Calculated properties

## pristine (-111) facet of m-HfO2, Si atom (bonded to 4 Cl, and to O of the surface) of intact adsorbed SiCl4, at a coverage of 0.76/nm²
HSE06 ΔSCF on r²SCAN+rVV10 geometries results
remark: its lab check passed, but had no case like this; at best metastable, as a reacted form is lower
E_B(Si 2p3/2) (adsorbate-free surface E_vac = 0, calibrated to one experimental line): 108.46 eV